First-principles data

Calculations on the Al_V defect in TiVO₄ in Pca2₁ (substitution level 1/8) with DFT (PBEsol) (remark: doubtful) yield a calculated maximum bandgap in the neighbourhood of the Fermi energy of 1.689 eV.
Calculations on cubic AlAs with revPBE0 yield a calculated maximum bandgap in the neighbourhood of the Fermi energy of 2.955 eV and a calculated energy separation between the highest filled and lowest empty states of 2.955 eV. Experimentally, it has a band gap of 2.16 eV (298 K).